Calculated properties

Within transition-state theory with Eckart tunneling on ωB97M-V//ωB97X-D3(BJ), the gas-phase reaction Mo(MeCp)(CO)(NO) + B(OH)(OSiH3)2 → MoH(OB(OSiH3)2)(MeCp)(CO)(NO) (second reactant: a molecular model of boron's hydroxyl; surface modeled: silica) (remark: not checked against measurements) is found to have a log10 of the reaction probability per collision (100 °C, high-pressure limit) of -6.0, a log10 of the reaction probability per collision (200 °C, high-pressure limit) of -6.2, a log10 of the reaction probability per collision (300 °C, high-pressure limit) of -6.3 and a log10 of the reaction probability per collision (400 °C, high-pressure limit) of -6.4. tetragonal Ti2Rh [I4/mmm] (r2SCAN structure) was studied in PBEsol + Boltzmann transport with a constant relaxation time (remark: the same calculation in r2SCAN missed its lab check on Hall coefficients for a constant mean free path), where its ordinary weak-field Hall coefficient at 295 K (negative if electron-like) (field along a) equals -0.322 ×10⁻¹⁰ m³/C, its ordinary weak-field Hall coefficient at 295 K (negative if electron-like) (field along c) equals 4.22 ×10⁻¹⁰ m³/C and its ordinary weak-field Hall coefficient at 295 K (negative if electron-like) (averaged over directions) equals 1.19 ×10⁻¹⁰ m³/C. Within r²SCAN+rVV10, monoclinic (P21/c) Hf0.5Zr0.5O2 with N on 1.56% of the anion sites and F on 1.56% of the anion sites (stress-free, one quasi-random Hf16Zr16O62NF cell) is found to have a monoclinic angle of 99.3 degrees and a volume per cation site of 34.74 Å³. gaseous InH(OH)2⁻ (doublet, anion of: hydridodihydroxoindium) was studied in ωB97X-D3(BJ), where its lowest Hirshfeld spin population on one hydroxo ligand equals 0.07 and its highest Hirshfeld spin population on one hydroxo ligand equals 0.08. Within r²SCAN+rVV10, a Si atom (in C2H7NSi; bonded to H and N, and to 2 Ru and Al of the surface) of reacted SiH3(NMe2) (split into C2H7NSi (on Al and Ru) and 2 × H (on Ru)) on clean (110) surface of RuAl (coverage 1.00 per nm²) (remark: other products may be lower) is found to have a bond length Si-H of 1.50 Å, a bond length Si-N of 1.85 Å, a bond length Si-Ru (to the surface) of 2.35 Å, a bond length Si-Al (to the surface) of 2.60 Å and a height above the adsorbate-free surface's top heavy atom of 1.9 Å. Within RPBE + harmonic transition-state theory on rescaled rev-vdW-DF2 geometries and vibrations, the inward H diffusion step at the NiSi(111) surface terminated by Ni and Si (axes b < a < c, the most weakly bound atom of an adsorbed layer of 10.4 H atoms/nm² (8 per cell), with the others left on the surface, from its most stable site on the surface to that up to 2.15 Å deep, no tunneling) (remark: not checked against measurements; metastable, as a structure with two adatoms bonded lies lower) is found to have a log10 of the rate constant in s⁻¹ (200 °C) of 7.9, a log10 of the rate constant in s⁻¹ (300 °C) of 8.8 and a log10 of the rate constant in s⁻¹ (400 °C) of 9.5. SiH3Br* → SiH2Br* + H* on the Si-terminated tetragonal MoSi2(112) surface was studied in harmonic transition-state theory on r²SCAN+rVV10//rev-vdW-DF2 (remark: the same calculation in rev-vdW-DF2 missed its lab check on barriers), where its log10 of the forward rate constant in s⁻¹ (200 °C) equals 8.0, its log10 of the forward rate constant in s⁻¹ (300 °C) equals 8.6, its log10 of the forward rate constant in s⁻¹ (400 °C) equals 9.0, its log10 of the backward rate constant in s⁻¹ (300 °C, per site at unit coverages) equals -1.7 and its log10 of the reaction probability per collision from the gas (300 °C) equals -3.5. Within r²SCAN, V(Re) migration in hexagonal Re (rhenium) [P6_3/mmc] (self-diffusion) is found to have an activation energy of diffusion with equilibrium vacancies of 4.92 eV. the gas-phase dissociation MoMeF4 → MoMeF3 + F was studied in B2GP-PLYP-D3(BJ)//ωB97X-D3(BJ) (remark: not checked against measurements), where its bond dissociation energy at 0 K equals 4.10 eV. Within scalar-relativistic r²SCAN, a neutral Sc atom interacting with a neutral Co atom in vacuum (lowest electronic state found, the interaction energy over the bare nuclei's repulsion) (remark: not checked against measurements) is found to have a screening function (0.5 Å apart) of 0.0640, a screening function (0.6 Å apart) of 0.0393 and a screening function (0.7 Å apart) of 0.0243. Within PBEsol ΔSCF on r²SCAN+rVV10 geometries, a surface Ru atom (bonded to 9 Ru, and to I of the adsorbate; 1.2 Å below the adsorbate-free surface's top heavy atom) beside intact adsorbed SiH2I2 on Ru(0001)-(2×2) with 0.25 ML of O in hcp sites (coverage 0.99 per nm²) (remark: its lab check passed, but had no case like this; at best metastable, as a reacted form is lower) is found to have a core-level Ru 3d5/2 binding energy (from the Fermi level, calibrated to one measured line) of 279.64 eV and a core-level Ru 3d5/2 binding-energy shift (relative to the substrate's own line) of -0.35 eV. An O atom (neighbours Ga at 1.83 Å (which has 2 O), Ga at 1.87 Å (4 O), Ga at 1.90 Å (5 O); 2.84 Å from the defect) at an O vacancy holding one H (charge 0; as H on metal; the missing O was bonded to 2 In and 1 Ga; nearest metals Ga at 1.9 Å, In at 2.0 Å, In at 2.3 Å, Ga at 3.3 Å and Zn at 3.4 Å) in non-crystalline In–Ga–Zn oxide with [In]:[Ga]:[Zn] = 3:2:1 was studied in LAK on r²SCAN geometries (remark: not checked against measurements; a learned potential made the glass; it may ionize in a larger cell; this form is never the stable one in HSE06), where its isotropic ¹⁷O hyperfine coupling equals -63.5 MHz, its principal ¹⁷O hyperfine value (smallest in size) equals -50.3 MHz, its principal ¹⁷O hyperfine value (middle in size) equals -50.7 MHz and its principal ¹⁷O hyperfine value (largest in size) equals -89.5 MHz.